Computed values

## triclinic Co<sub>3</sub>P<sub>2</sub>O<sub>8</sub> (space group P-1)
DFT-PBEsol results
Debye characteristic temperature from elastic data: 421.0 K

## tetragonal Hf<sub>2</sub>ZnAl (space group P4/mmm)
MACE-MPA-0 (machine-learned potential) results
Debye characteristic temperature from elastic data: 293.5 K

## orthorhombic aluminum telluride (Al<sub>2</sub>Te<sub>3</sub>) (space group Imm2)
DFT-r2SCAN results
Debye characteristic temperature from elastic data: 200.6 K

## monoclinic La<sub>3</sub>In<sub>4</sub>Ge<sub>2</sub> (space group C2/m)
DFT-r2SCAN results
Debye characteristic temperature from elastic data: 254.3 K

## orthorhombic Mo<sub>3</sub>Pt<sub>5</sub> (space group Pbam)
MEAM (force field) results
Debye characteristic temperature from elastic data: 291.1 K

## CoPS (space group Pmn21)
PET-OMat-S (machine-learned potential) results
Debye characteristic temperature from elastic data: 629.8 K

## BaZn2Si (space group Cmcm)
PET-OMat-S (machine-learned potential) results
Debye characteristic temperature from elastic data: 217.1 K

## V3C (space group Pmmn)
PET-OMAD-S (machine-learned potential) results
Debye characteristic temperature from elastic data: 611.5 K

## monoclinic Cu<sub>2</sub>CdPbS<sub>3</sub>Te (space group Cm)
DFT-r2SCAN results
Debye characteristic temperature from elastic data: 209.8 K

## W2Ta2C3 (space group C2/m)
DFT-PBEsol results
Debye characteristic temperature from elastic data: 486.0 K

## MgWMn₂B₄ (space group Pmmm)
HISS results
Debye characteristic temperature from elastic data: 751.9 K

## tetragonal AlTaNi<sub>2</sub> (space group P4/mmm)
DFT-PBEsol results
Debye characteristic temperature from elastic data: 404.0 K
experiment: AlTaNi2 (Heusler, Fm-3m): Debye temperature = 299 K

## Y₄SiPTe₂ (space group Imma)
DFT-PBEsol results
Debye characteristic temperature from elastic data: 324.9 K

## monoclinic FrAg<sub>2</sub>CuTe<sub>2</sub> (space group C2/m), keeping the FrAg<sub>2</sub>CuSe<sub>2</sub> lattice
DFT-HSE06 results
Debye characteristic temperature from elastic data: 113.9 K

## rhombohedral MgB<sub>2</sub>GeO<sub>6</sub> (space group R-3)
DFT-PBEsol results
Debye characteristic temperature from elastic data: 795.2 K

## orthorhombic ordered Mg<sub>0.25</sub>Zn<sub>0.75</sub>S<sub>0.5</sub>Se<sub>0.5</sub> (space group Pmm2), keeping the CdZn<sub>3</sub>S<sub>2</sub>Se<sub>2</sub> lattice
DFT-PBEsol results
Debye characteristic temperature from elastic data: 298.0 K

## orthorhombic NiZnAs (space group Pmn2<sub>1</sub>)
PET-OMat-S (machine-learned potential) results
Debye characteristic temperature from elastic data: 324.8 K

## LaZrNbO6 (space group P-31c), on the lattice of LaTiNbO6
DFT-r2SCAN results
Debye characteristic temperature from elastic data: 429.5 K

## tetragonal CrRh<sub>2</sub>Pb (space group I4/mmm)
MACE-MPA-0 (machine-learned potential) results
Debye characteristic temperature from elastic data: 259.4 K

## hexagonal TiPdSi (space group P6<sub>3</sub>mc)
MACE-MPA-0 (machine-learned potential) results
remark: doubtful: it relaxed to a cell whose proportions differ from the given one's by over 8%
Debye characteristic temperature from elastic data: 365.7 K

## monoclinic La<sub>3</sub>Ru<sub>2</sub>Pb<sub>3</sub> (space group C2/m)
DFT-r2SCAN results
Debye characteristic temperature from elastic data: 188.3 K

## orthorhombic V<sub>3</sub>In (space group Cmcm), keeping the V<sub>3</sub>Al lattice
DFT-r2SCAN results
Debye characteristic temperature from elastic data: 449.7 K

## orthorhombic BaCa<sub>2</sub>Al (space group Cmcm)
DFT-HSE06 results
Debye characteristic temperature from elastic data: 212.0 K

## orthorhombic Ni<sub>3</sub>Ag<sub>3</sub>Ga<sub>2</sub> (space group Pmmm)
DFT-HSE06 results
Debye characteristic temperature from elastic data: 323.1 K

## tetragonal YCdAsO (space group P4/nmm)
DFT-r2SCAN results
Debye characteristic temperature from elastic data: 281.1 K

## monoclinic SrMg<sub>3</sub>SiN<sub>4</sub> (space group Cm)
DFT-r2SCAN results
Debye characteristic temperature from elastic data: 668.8 K

## tetragonal KMgAsO<sub>4</sub> (space group I-4)
DFT-r2SCAN results
Debye characteristic temperature from elastic data: 266.9 K

## LiScTiCoCu2Al3 (space group Pm)
DFT-PBEsol results
Debye characteristic temperature from elastic data: 452.4 K

## Sn (space group P63/mmc)
optB88-vdW results
Debye characteristic temperature from elastic data: 194.5 K
experiment: Sn (phase not stated): Debye temperature = 195 K (calorimetric, low-temperature limit)

## orthorhombic dicobalt carbide (Co<sub>2</sub>C) (space group Pbcn)
DFT-r2SCAN results
Debye characteristic temperature from elastic data: 556.7 K

## fcc palladium
PET-MAD-S 1.6 (machine-learned potential) results
Debye characteristic temperature from elastic data: 249.1 K
experiment: Debye temperature = 275 K

## rhombohedral ordered Cs<sub>0.25</sub>Rb<sub>0.75</sub>GdTe<sub>2</sub> (space group R-3m)
HSE12 results
Debye characteristic temperature from elastic data: 172.7 K